With DFT (LDA), we obtain for A15 Nb₃Al (Pm3̄n, #223) a density of states within about 0.4 eV of the Fermi level of 1.277 states/eV per atom.